Relaxed structures from a DFT study of Ba on Hf's site next to a vacancy of O in HfO2 (P21/c); on the O site with 3 Hf at 2.04 to 2.14 Å

They can include metastable forms, forms that only their symmetry keeps from distorting, and reference structures, such as a clean host or a free molecule. Many lattices were held, and may come from another functional. Learned potentials proposed many of the starting structures, and made any amorphous part.

A supercell with the defect (1 Ba, 47 Hf and 95 O atoms), relaxed in r2SCAN:
143
Lattice="-4.2489 10.3633 -5.2169 4.2489 10.3633 5.2169 11.0918 -5.1816 -5.2374" pbc="T T T"
O 6.121 6.551 -7.85
O 6.522 3.688 -7.697
O 6.711 9.044 -7.74
O 8.464 0.83 -7.015
O 3.354 6.01 -7.026
O 8.479 11.254 -7.041
Hf 5.133 4.967 -6.782
Hf 5.109 10.128 -6.779
O 8.57 6.043 -6.723
Hf 2.252 7.549 -6.353
Hf 7.292 2.352 -6.323
Hf 7.294 7.531 -6.313
O 9.057 3.44 -6.152
O 9.027 -1.734 -6.054
O 3.936 8.621 -6.051
O 3.913 3.456 -6.02
O 9.032 8.654 -6.027
O -1.301 8.802 -5.814
O 10.822 -3.883 -5.448
O 10.839 1.277 -5.366
O 0.639 6.409 -5.357
O 5.74 1.247 -5.334
O 5.72 6.425 -5.294
O 0.596 11.61 -5.314
O 5.697 11.608 -5.348
O 10.888 11.558 -5.345
O 10.906 6.481 -5.232
O 1.136 9.077 -5.153
O 6.249 3.922 -5.117
O 6.215 9.104 -5.123
O 8.049 1.741 -4.405
O 2.913 6.912 -4.422
O 2.898 12.086 -4.407
O 8.008 12.055 -4.441
O -2.194 12.419 -4.404
O 7.995 6.987 -4.325
Hf 4.681 2.8 -4.154
Hf 9.764 2.8 -4.161
Hf -0.317 7.78 -4.241
Hf 9.701 13.148 -4.154
Hf 4.647 13.154 -4.158
Hf 9.852 -2.469 -4.138
Hf 4.653 7.982 -4.138
Hf 9.742 8.012 -4.11
Hf -0.447 13.24 -4.149
Ba -2.818 10.207 -3.801
Hf 6.911 0.19 -3.703
Hf 11.987 0.213 -3.717
Hf 1.823 5.344 -3.685
Hf 6.873 5.406 -3.714
Hf 12.011 5.42 -3.65
Hf 1.715 10.589 -3.709
Hf 6.843 10.567 -3.71
Hf 11.979 10.569 -3.703
Hf 6.876 15.752 -3.719
O 8.622 4.356 -3.488
O 8.623 -0.896 -3.445
O 3.529 4.326 -3.435
O 3.41 9.472 -3.422
O 8.576 9.512 -3.412
O 3.476 14.679 -3.433
O 8.559 14.662 -3.433
O 10.403 1.337 -2.757
O 10.395 11.625 -2.754
O 5.306 1.316 -2.721
O 0.246 6.479 -2.723
O 5.302 6.53 -2.717
O 10.398 6.528 -2.7
O 0.3 9.068 -2.653
O 0.1 11.697 -2.691
O 5.27 11.683 -2.741
O 5.3 16.872 -2.73
O 5.803 -1.346 -2.524
O 0.695 3.846 -2.509
O 5.82 3.836 -2.518
O 10.883 3.848 -2.531
O 5.756 9.032 -2.512
O 10.909 9.028 -2.512
O 0.707 14.232 -2.481
O 5.789 14.184 -2.525
O 7.614 0.837 -1.804
O 2.505 0.867 -1.777
O 7.592 6.021 -1.781
O 2.53 6.059 -1.801
O 12.716 6.06 -1.808
O 2.421 11.196 -1.803
O 7.601 11.228 -1.815
O 2.541 16.448 -1.767
Hf 4.239 15.297 -1.569
Hf 4.237 -0.208 -1.541
Hf -0.903 4.943 -1.513
Hf 4.277 4.983 -1.528
Hf 9.33 4.974 -1.54
Hf 4.2 10.159 -1.539
Hf 9.334 10.156 -1.536
Hf -0.905 15.328 -1.514
Hf -0.825 10.26 -1.286
Hf 1.347 2.407 -1.077
Hf 6.441 2.367 -1.106
Hf 11.517 2.378 -1.114
Hf 1.318 7.531 -1.088
Hf 6.439 7.562 -1.095
Hf 11.556 7.57 -1.077
Hf 6.459 12.738 -1.094
Hf 1.34 12.781 -1.061
Hf 1.277 17.931 -1.102
O 8.164 3.425 -0.853
O 3.12 3.484 -0.881
O 13.126 3.524 -0.816
O 8.147 8.65 -0.806
O 2.997 8.664 -0.828
O 3.071 13.803 -0.834
O 9.975 6.436 -0.114
O 4.867 6.46 -0.104
O 4.872 11.626 -0.137
O 0.049 19.278 -0.078
O 10.435 3.925 0.092
O 0.241 3.966 0.094
O 5.414 3.961 0.094
O 0.277 9.125 0.126
O 5.334 9.119 0.083
O 10.47 9.105 0.097
O 0.264 14.268 0.132
O 5.379 14.291 0.095
O 2.051 6.926 0.77
O 7.18 6.91 0.804
O 12.303 6.902 0.807
O 2.107 12.094 0.82
O 7.198 12.072 0.809
O 2.034 17.423 0.926
Hf 3.788 7.999 1.071
Hf 8.91 7.979 1.074
Hf 3.82 13.165 1.087
Hf 6.009 5.418 1.528
Hf 6.001 10.579 1.52
O 2.688 4.44 1.773
O 2.614 9.489 1.809
O 2.649 14.717 1.765
O 7.702 9.442 1.855
O 4.447 6.546 2.502
O 4.455 11.687 2.455
O 4.955 9.036 2.682
Hf 3.348 10.148 3.704
